DFT results

Compound & Space group & Case & Theory & Energy relative to the P3m1 order with 33% unlike pairs [meV/atom] \\
\hline
LiGeBiSe3 & P3m1 & P3m1 order with 50% unlike pairs & BLYP & -5.959 \\